First-principles data

Al4As3Sb (I212121), neutral Al vacancy (next to 2 As and 2 Sb), 32-atom cell, from the pure elements by DFT (r2SCAN) -> E_form 3.4 eV